Simulation summary

1. KBiF4 in Cmmm: RPBE (remark: doubtful) directional harmonic mean hole mass ⟨1/mh*⟩⁻¹ 3.106 m_0